Computed values

At the transition-state theory on r2SCAN+rVV10 level, the reaction Mo(CO)6 → Mo(CO)5* + CO on α-cristobalite SiO2(101) with 4.9 Cl per nm² (1.63 nm² cell, gas at 10 Pa) (remark: this method missed its lab check on sticking probabilities) shows a log10 of the net rate per site in s⁻¹ at 150 °C, ignoring competing reactions of -12.2, a log10 of the net rate per site in s⁻¹ at 250 °C, ignoring competing reactions of -9.7, a log10 of the net rate per site in s⁻¹ at 350 °C, ignoring competing reactions of -7.9 and a log10 of the net rate per site in s⁻¹ at 450 °C, ignoring competing reactions of -6.7.